| Compound | Space group | Case | Functional | Result |
|---|---|---|---|---|
| bare (01-12) face of alpha-phase Fe2O3 | - | top Fe atom (originally bonded to 5 O) carrying 2 OCH3 (the surface has 2 H on its O atoms), 1.35 nm² cell | r2SCAN+rVV10 | Bader atomic charge of Fe 1.75 e; net Bader charge of all ligands -1.17 e; outward relaxation of the Fe atom 1.95 Å; shortest Fe–surface bond length 1.78 Å; Nb(Fe–surface), remaining 2 |
| ferroelectric LiNbO3 | R3c, #161 | Fe_{Li} defect | r2SCAN | net atomic charge of Fe from Bader analysis, defect charge state +7 2.01 e; net atomic charge of Fe from Bader analysis, defect charge state +4 1.99 e; net atomic charge of Fe from Bader analysis, defect charge state +2 1.88 e; net atomic charge of Fe from Bader analysis, defect charge state +1 1.55 e; net atomic charge of Fe from Bader analysis, defect charge state 0 1.38 e; net atomic charge of Fe from Bader analysis, defect charge state -1 1.30 e |
| ordered In0.25Al0.75As | P-43m, #215 | Fe_{In} defect, an ordered alloy | r2SCAN | net atomic charge of Fe from Bader analysis, defect charge state 0 0.87 e; net atomic charge of Fe from Bader analysis, defect charge state -1 0.76 e |